Computed values

SnSi2 in Imma was studied in DFT (PBEsol), where its polycrystalline shear modulus in the Voigt-Reuss-Hill approximation equals 37.49 GPa and its E_Hill equals 95.48 GPa.
Ni₂ZnO₄ in Imma, orthorhombic (-0.75% uniaxial strain along [100]) was studied in DFT (PBEsol), where its lattice parameter a equals 5.673 Å, its lattice parameter b equals 5.699 Å, its length of lattice vector c equals 8.392 Å, its mass density equals 6.040 g cm⁻³, its mean nearest-neighbor separation equals 1.919 Å and its minimum first-shell distance around O equals 1.912 Å.